## NaTi6O11 (space group C2/m)
r2SCAN meta-GGA results
formation enthalpy: -3.12 eV/atom

## GdLuFe15Si15O48 (space group #1)
r²SCAN+U results
formation enthalpy: -2.55 eV/atom